Computed values

crystal; space group; case; theory; remark; result
NiAl intermetallic; Pm-3m, No. 221; vacancy-assisted La migration, substituting for Al, as a complex with a vacant Al site; RPBE on r²SCAN geometries; "not checked against measurements; the host rearranges differently round the pair and the lone vacancy"; vacancy–solute binding energy, positive for attraction 1.74 eV
Si2N2O/Si(001); -; "N atom (bonded to 4 Si at 1.79 to 1.93 Å; 4.4 Å from the defect's centre; 0.6 Å into the amorphous Si2N2O from the interface) at an N vacancy (charge +1; 3.2 Å into the amorphous Si2N2O from the interface) in a stack"; PBEsol ΔSCF on HSE06 geometries; "atoms' shifts narrowly missed their lab check; one small model of the interface"; "N 1s BE shift (reference: mean peak position inside the amorphous Si2N2O, defect absent) 1.29 eV; initial-state component of the N 1s binding-energy shift, referenced to the average peak position inside the pristine a-Si2N2O 1.79 eV; screening contribution to the N 1s binding-energy shift with respect to the average inside the a-Si2N2O without the defect -0.50 eV"